Simulation summary

According to r2SCAN + Landauer transport, the asymmetric 52.2° grain boundary (3 -4 0)/(2 -11 10) (Σ75) in bcc Mo (remark: this method missed its lab check) has a RA product of 0.945 fΩ m², an average probability that an electron coming from the (3 -4 0) grain is reflected of 53.0 %, an average probability that an electron coming from the (2 -11 10) grain is reflected of 52.3 % and a specific Landauer conductance (per unit area) of 0.5574 ×10¹⁵ S/m².

At the PBEsol + Landauer transport level, the Σ53 (950)[001] symmetric tilt grain boundary in fcc Al (remark: the same calculation in r2SCAN missed its lab check) shows a RA product of 0.369 fΩ m², a mean probability of electron backscattering at the interface of 35.4 % and a specific Landauer conductance (per unit area) of 0.9596 ×10¹⁵ S/m².

At the PBEsol + Landauer transport level, the fcc Rh(111) / 4 atomic planes of rock-salt HfN(001) / fcc Rh(111) junction (listed from the bottom up, matched at 5:3:5 surface cells, strained by up to 1.9%, each crystal's close-packed rows turned from the last one's by 14° then 14°, the two leads twinned) (remark: the same calculation in r2SCAN missed its lab check on sharp joins of pure metals; an idealized interface) shows a RA product of 16.3 fΩ m², a mean probability of electron backscattering at the interface of 97.3 % and a specific Landauer conductance (per unit area) of 0.05974 ×10¹⁵ S/m².

According to LAK + Landauer transport, the Al-rich antiphase boundary formed on (1 0 0) between domains of CsCl-type ScAl displaced by 1/2[1 -1 1] (remark: the same calculation in r2SCAN missed its lab check on pure metals' clean boundaries; without spin, though a magnetic state lies lower) has a RA product of 2.22 fΩ m², a mean probability of electron backscattering at the interface of 45.2 % and a specific Landauer conductance (per unit area) of 0.2038 ×10¹⁵ S/m².

According to r2SCAN + Landauer transport, the Σ7 (321)[-111] symmetric tilt grain boundary in bcc W (remark: this method missed its lab check) has a RA product of 1.17 fΩ m², a mean probability of electron backscattering at the interface of 49.3 % and a specific Landauer conductance (per unit area) of 0.4214 ×10¹⁵ S/m².

According to r2SCAN + Landauer transport, the Ru(0001)/TiN(111)/Ru(0001) junction with an 15-atomic-plane, N-terminated rock-salt TiN spacer between hcp Ru electrodes (bottom-up layer order, 9:7:9 surface meshes in the common cell, largest strain 1.6%, in-plane misorientation of close-packed rows 19° between layers 1 and 2 and 19° between layers 2 and 3) (remark: this method missed its lab check on sharp joins of pure metals; an idealized interface) has a RA product of 2.21 fΩ m², a mean probability of electron backscattering at the interface of 79.1 % and a specific Landauer conductance (per unit area) of 0.3576 ×10¹⁵ S/m².

At the PBEsol + Landauer transport level, the fcc-Rh Σ13 symmetric tilt GB with boundary plane (431) and misorientation axis [-111] (remark: the same calculation in r2SCAN missed its lab check) shows a RA product of 0.421 fΩ m², a mean probability of electron backscattering at the interface of 49.2 % and a specific Landauer conductance (per unit area) of 1.168 ×10¹⁵ S/m².

At the PBEsol + Landauer transport level, the bcc molybdenum (110) junction with an approximately 7 Å thick melt-quenched Mo2O5 film at the interface (lowest total energy among 3 small samples, stack order bottom → top, close-packed rows aligned parallel) (remark: the same calculation in r2SCAN missed its lab check on sharp joins of pure metals; a learned potential made the glass; the film has reacted with the leads; its magnetic state is unsure) shows a RA product of 5.17 fΩ m², a mean probability of electron backscattering at the interface of 86.1 % and a specific Landauer conductance (per unit area) of 0.1666 ×10¹⁵ S/m².

According to PBEsol + Landauer transport, the Σ43 (335)[1-10] symmetric tilt grain boundary in CsCl-type RuAl (remark: the same calculation in r2SCAN missed its lab check on pure metals' clean boundaries) has a RA product of 0.798 fΩ m², a mean probability of electron backscattering at the interface of 52.4 % and a specific Landauer conductance (per unit area) of 0.6562 ×10¹⁵ S/m².

At the PBEsol + Landauer transport level, the hcp Ru(0001) / D022 Al3Nb(112) junction (from bottom to top, interface supercell of 13:3 surface cells, strain no more than 2%, close-packed rows 21° off those of the crystal before) (remark: the same calculation in r2SCAN missed its lab check on sharp joins of pure metals; an idealized interface; sensitive to the cell, as the crystal has few channels) shows a RA product of 7.77 fΩ m², an average reflection probability R for electrons incident from the lower Ru side of 95.4 %, an averaged electron reflection probability from the overlying Al3Nb side of 24.9 % and a specific Landauer conductance (per unit area) of 0.07739 ×10¹⁵ S/m².

According to LAK + Landauer transport, the C54 TiSi2(001) / 4 atomic planes of hcp Ru(0001) / C54 TiSi2(001) junction (listed from the bottom up, matched at 1:3:1 surface cells, strained by up to 1.4%, close-packed rows parallel, with a the shortest axis and c the longest) (remark: the same calculation in r2SCAN missed its lab check on sharp joins of pure metals; an idealized interface) has a RA product of 2.16 fΩ m², a mean probability of electron backscattering at the interface of 54.2 % and a specific Landauer conductance (per unit area) of 0.2508 ×10¹⁵ S/m².

At the LAK + Landauer transport level, the fcc Rh(111) / 4 atomic planes of CsCl-type NiAl(110) / fcc Rh(111) junction (listed from the bottom up, matched at 13:7:13 surface cells, strained by up to 1%, close-packed rows parallel, the two leads twinned) (remark: the same calculation in r2SCAN missed its lab check on sharp joins of pure metals; an idealized interface) shows a RA product of 1.09 fΩ m², a mean probability of electron backscattering at the interface of 70.8 % and a specific Landauer conductance (per unit area) of 0.6515 ×10¹⁵ S/m².

According to r2SCAN + Landauer transport, the bcc Mo(110) / 4 atomic planes of bcc Ta(110) / fcc Cu(111) junction (bottom-up layer order, 7:7:9 surface meshes in the common cell, largest strain 3.9%, in-plane misorientation of close-packed rows 0° between layers 1 and 2 and 6° between layers 2 and 3) (remark: this method missed its lab check on sharp joins of pure metals; an idealized interface) has a RA product of 2.12 fΩ m², an average reflection probability R for electrons incident from the lower Mo side of 70.9 %, a 1 − T̄ for electrons incident from the upper Cu (T̄ = mean transmission probability) of 70.1 % and a specific Landauer conductance (per unit area) of 0.3329 ×10¹⁵ S/m².

At the PBEsol + Landauer transport level, the CsCl-type RhAl(110) / 3.2 O atoms per nm² / CsCl-type RhAl(110) junction (listed from the bottom up, close-packed rows parallel) (remark: the same calculation in r2SCAN missed its lab check on sharp joins of pure metals; an idealized interface) shows a RA product of 3.40 fΩ m², a mean probability of electron backscattering at the interface of 58.9 % and a specific Landauer conductance (per unit area) of 0.1730 ×10¹⁵ S/m².

According to LAK + Landauer transport, the fcc Ir(111) / Al-terminated θ-CuAl2(110) junction (stack given from the bottom up, 3/1 in-plane cell matching, maximum strain 2%, parallel close-packed rows) (remark: the same calculation in r2SCAN missed its lab check on sharp joins of pure metals; an idealized interface; may not be converged) has a RA product of 1.72 fΩ m², an average reflection probability R for electrons incident from the lower Ir side of 78.5 %, an averaged electron reflection probability from the overlying CuAl2 side of 56.1 % and a specific Landauer conductance (per unit area) of 0.3904 ×10¹⁵ S/m².

According to PBEsol + Landauer transport, the fcc Rh(111) / 4 atomic planes of bcc Ta(110) / fcc Rh(111) junction (listed from the bottom up, matched at 11:9:11 surface cells, strained by up to 0.4%, each crystal's close-packed rows turned from the last one's by 5° then 5°, the two leads aligned) (remark: the same calculation in r2SCAN missed its lab check on sharp joins of pure metals; an idealized interface) has a RA product of 1.41 fΩ m², a mean probability of electron backscattering at the interface of 75.6 % and a specific Landauer conductance (per unit area) of 0.5350 ×10¹⁵ S/m².

At the LAK + Landauer transport level, the (50-52) twin boundary in WC-type TaN (remark: the same calculation in r2SCAN missed its lab check on pure metals' clean boundaries; a lower structure may exist; sensitive to the cell, as the crystal has few channels) shows a RA product of 173 fΩ m², a mean probability of electron backscattering at the interface of 82.8 % and a specific Landauer conductance (per unit area) of 0.004800 ×10¹⁵ S/m².

At the r2SCAN + Landauer transport level, the Σ37 (610)[001] symmetric tilt grain boundary in fcc Ag (remark: this method missed its lab check) shows a RA product of 0.0819 fΩ m², a mean probability of electron backscattering at the interface of 6.62 % and a specific Landauer conductance (per unit area) of 0.8078 ×10¹⁵ S/m².

At the PBEsol+SOC + Landauer transport level, the bcc Mo(110) / bcc W(110) junction (listed from the bottom up, strained by up to 0.3%, each crystal's close-packed rows turned from the last one's by 32°) (remark: the same calculation in r2SCAN missed its lab check; an idealized interface) shows a RA product of 1.48 fΩ m², an average reflection probability R for electrons incident from the lower Mo side of 66.9 %, a 1 − T̄ for electrons incident from the upper W (T̄ = mean transmission probability) of 48.1 % and a specific Landauer conductance (per unit area) of 0.3897 ×10¹⁵ S/m².

At the PBEsol + Landauer transport level, the L12 Al3Sc(111) / MnP-type NiSi(010) junction (listed from the bottom up, strained by up to 1.9%, each crystal's close-packed rows turned from the last one's by 14°) (remark: the same calculation in r2SCAN missed its lab check on sharp joins of pure metals; an idealized interface) shows a RA product of 1.70 fΩ m², an average reflection probability for electrons incident from the lower Al3Sc of 48.3 %, an averaged electron reflection probability from the overlying NiSi side of 49.4 % and a specific Landauer conductance (per unit area) of 0.2878 ×10¹⁵ S/m².

At the LAK + Landauer transport level, the (21-31) TB in hcp-Os (remark: the same calculation in r2SCAN missed its lab check) shows a RA product of 1.40 fΩ m², a mean probability of electron backscattering at the interface of 62.2 % and a specific Landauer conductance (per unit area) of 0.4431 ×10¹⁵ S/m².

According to LAK + Landauer transport, the hcp Ru(0001) / Mo-terminated W5Si3-type Mo5Si3(110) junction (listed from the bottom up, matched at 16:3 surface cells, strained by up to 1.3%, each crystal's close-packed rows turned from the last one's by 9°) (remark: the same calculation in r2SCAN missed its lab check on sharp joins of pure metals; an idealized interface; a lower structure may exist) has a RA product of 2.07 fΩ m², an average reflection probability R for electrons incident from the lower Ru side of 83.0 %, an averaged electron reflection probability from the overlying Mo5Si3 side of 36.7 % and a specific Landauer conductance (per unit area) of 0.2889 ×10¹⁵ S/m².

According to r2SCAN + Landauer transport, the fcc Al(111) / Si-terminated fluorite NiSi2(111) junction (from bottom to top, interface supercell of 13:7 surface cells, strain no more than 0.5%, close-packed rows 5° off those of the crystal before) (remark: this method missed its lab check on sharp joins of pure metals; an idealized interface) has a RA product of 1.77 fΩ m², an average reflection probability R for electrons incident from the lower Al side of 76.6 %, an averaged electron reflection probability from the overlying NiSi2 side of 40.5 % and a specific Landauer conductance (per unit area) of 0.3307 ×10¹⁵ S/m².

At the r2SCAN + Landauer transport level, the bcc W(110) / D023 Al3Zr(114) junction (from bottom to top, interface supercell of 16:2 surface cells, strain no more than 1.6%, close-packed rows 15° off those of the crystal before) (remark: this method missed its lab check on sharp joins of pure metals; an idealized interface) shows a RA product of 2.68 fΩ m², an average reflection probability R for electrons incident from the lower W side of 72.7 %, an averaged electron reflection probability from the overlying Al3Zr side of 43.2 % and a specific Landauer conductance (per unit area) of 0.2161 ×10¹⁵ S/m².